Computed values

[r2SCAN meta-GGA] MoSi2 [I4/mmm], interstitial S, most stable site, S next to 3 Si and 3 Mo, host Si displaced off the lattice sites: d_min(S-Si) = 2.06 Å, d_min(S-Mo) = 2.34 Å, S–vacancy distance (vacancy on the nearest ideal Si site) = 0.70 Å